Simulation summary

According to r2SCAN+rVV10, a-Hf₀.₇₂Si₀.₁₉Zr₀.₀₉O₀.₈N₀.₈ (remark: a learned potential made the glass) has a Cahill-Pohl minimum thermal conductivity at 300 K of 0.98 W/(m K), a Cahill-Pohl minimum thermal conductivity at high temperature of 1.1 W/(m K), a longitudinal speed of sound of 5.19 km/s and a transverse speed of sound of 2.73 km/s.